* Ti4N (Cmmm, #65), neutral vacant Ti site (15-fold site), supercell of 30 atoms: HSE06 hybrid DFT mean density of states in a window of roughly ±0.4 eV centred on EF 0.558 states/eV per atom
* ThOs2 (Fd-3m, #227), Fe on the Os site, 1 out of 16: r2SCAN meta-GGA mean density of states in a window of roughly ±0.4 eV centred on EF 0.923 states/eV per atom, spin polarisation of the electronic states near the Fermi level -3.12 %, net spin magnetic moment per cell 2.076 Bohr magnetons, maximum site-projected spin moment 2.830 Bohr magnetons
* Rb2TiF5 (P4/mmm, #123): DFT-LDA mean density of states in a window of roughly ±0.4 eV centred on EF 0.398 states/eV per atom, spin polarisation of the electronic states near the Fermi level 95.24 %, maximum site-projected spin moment 0.867 Bohr magnetons
* Mg3Ag4Al (I4/mmm), Au substituting for Mg (14-fold site), 6.67% Au: r2SCAN meta-GGA mean density of states in a window of roughly ±0.4 eV centred on EF 0.235 states/eV per atom
* LiIrBi2O6 (R3, #146), Si on the Bi site (site 2 of 2), 1 out of 6: BLYP mean density of states in a window of roughly ±0.4 eV centred on EF 0.442 states/eV per atom
* Sr2MgIr4Ge3 (P-4m2, #115), neutral interstitial C atom, supercell of 30 atoms: DFT-LDA mean density of states in a window of roughly ±0.4 eV centred on EF 0.393 states/eV per atom
* Zn3Ga5 (R-3m, #166), neutral vacant Zn site, supercell of 32 atoms: HSE06 hybrid DFT (remark: doubtful) mean density of states in a window of roughly ±0.4 eV centred on EF 0.329 states/eV per atom
* Ta2Se (P4/nmm): rVV10 mean density of states in a window of roughly ±0.4 eV centred on EF 0.624 states/eV per atom
* Ag5Te2S (C2/c, #15): WC mean density of states in a window of roughly ±0.4 eV centred on EF 0.393 states/eV per atom
* ordered Sn0.4Ge0.6 (C2/m, #12): SOGGA11 mean density of states in a window of roughly ±0.4 eV centred on EF 0.159 states/eV per atom
* Au4GeP10 (R3m, #160), neutral P-on-Au antisite (4-fold site), supercell of 30 atoms: GGA-PBEsol mean density of states in a window of roughly ±0.4 eV centred on EF 0.264 states/eV per atom
* Mg4Pt5Al (P4/mmm, #123): HISS mean density of states in a window of roughly ±0.4 eV centred on EF 0.193 states/eV per atom